| Compound | Space group | System | Functional | Result |
|---|---|---|---|---|
| YMn3O5 | R3m, rhombohedral | - | DFT-r2SCAN | maximum atomic magnetic moment μ_max 3.93 μ_B; magnetization 0.00 T |
| GaRhZrO5 | Pbam, orthorhombic | - | r2SCAN+U | computed minimum direct band gap 1.94 eV |
| Nb4VN6 | P-6c2, hexagonal | double counting: following, bands: r2scan, kelvin: 600 | r2SCAN+DMFT at 600 K | magnetic-ion share of the DMFT DOS at the gap edge where that share is smaller (0 if gapless or if a wide band sets the gap) 0.00 % |
| Mo2MnRu3Al2(100) surface | Pn-3m, cubic | - | DFT-r2SCAN | γ_surf 2.65 J/m2 |
| Sn2VO6 | Amm2, orthorhombic | - | r2SCAN+U+rVV10 | ρ_calc 6.24 g/cm^3; formation energy with respect to competing phases 37 meV atom⁻¹ |
| OsBeSi | Pnma | - | DFT-r2SCAN | volume per atom 11.4 A^3/atom |
| Mn2TiSn | Fm-3m | double counting: fixed, bands: r2scan, kelvin: 600 | r2SCAN+DMFT at 600 K with a fixed double counting, paramagnetic | paramagnetic DMFT band gap 0.0 eV; long-time local moment from DMFT 1.60 μ_B; DMFT instantaneous local magnetic moment 2.52 μ_B |
| CrP2N5 | P-1, triclinic | - | r2SCAN+rVV10 | maximum atomic magnetic moment μ_max 3.04 μ_B; magnetization 0.00 T; energy advantage of parallel spin alignment over the best alternative arrangement -32 meV per magnetic atom |